First-principles data

Calculations on Fe₂Co₃Ni₃ [#47] with DFT (r2SCAN) yield a total magnetic moment per atom of 1.66 μ_B/atom.